DFT results

With r2SCAN meta-GGA, we obtain for a 2D form of Pt2SeSTe2 (remark: doubtful: the cell and its end members may not have kept one structure) an E_mix (reference: PtSeTe and PtSTe sheets of the same type) of -2.034 meV per atom.
Calculations on a sheet of Pt4SeS3Te4 with DFT (PBE) (remark: doubtful: it includes the strain energy of another functional's geometry) yield an E_mix (reference: PtSeTe and PtSTe sheets of the same type) of -1.650 meV per atom.